Calculated properties

[r2SCAN+D3(BJ)] ordered InBiS0.5Se0.5Te2 (Cm, monoclinic): formation enthalpy = -0.37 eV per atom
[DFT-PBEsol] MgHfNiZn (F-43m, cubic): formation enthalpy = -0.25 eV per atom
[r2SCAN+SOC] GaAl7P4As4 (Cm) (remark: doubtful: it includes the strain energy of another functional's geometry): formation enthalpy = -0.66 eV per atom
[DFT (LDA)] NiPdPt6Ge4 (Pm) (remark: doubtful: it includes the strain energy of another functional's geometry): formation enthalpy = -0.36 eV per atom
[DFT-HSE06] Co2Zr3Si4 (C2/m, monoclinic): formation enthalpy = -0.76 eV per atom
[DFT-HSE06] Sc2Pd2Sn (R-3m, rhombohedral) (remark: doubtful: it includes the strain energy of another functional's geometry): formation enthalpy = -1.00 eV per atom
[DFT-PBEsol] LaIrZn (P-6m2, hexagonal): formation enthalpy = -0.48 eV per atom
[DFT-r2SCAN] Hf3ZrMn2GaSb2 (Amm2, orthorhombic) (remark: not the ground state): formation enthalpy = -0.34 eV per atom
[mBEEF] Nb2VAu2 (I4/mmm): formation enthalpy = -0.20 eV per atom
[PET-OMAD-S (machine-learned potential)] Pt4Zn3Au (Fmm2, orthorhombic): formation enthalpy = -0.30 eV per atom
[SCAN] Cs2KRbTe2Se4 (Cm) (remark: doubtful: it includes the strain energy of another functional's geometry): formation enthalpy = -0.98 eV per atom
[DFT-r2SCAN] ZnGaNO (Pmc21, orthorhombic): formation enthalpy = -1.14 eV per atom
[r2SCAN+D3(BJ)-ATM+SOC] Mg3Ga (R-3m, rhombohedral) (remark: doubtful: it includes the strain energy of another functional's geometry): formation enthalpy = -0.09 eV per atom
[DFT (LDA)] Ta5Nb3N8 (Amm2) (remark: doubtful: it includes the strain energy of another functional's geometry): formation enthalpy = -1.51 eV per atom
[DFT (LDA)] CsKCdPb (Ama2) (remark: doubtful: it includes the strain energy of another functional's geometry): formation enthalpy = -0.17 eV per atom
[r2SCAN-L] La3ScO6 (R3, rhombohedral) (remark: doubtful: the cell isn't fully relaxed): formation enthalpy = -3.60 eV per atom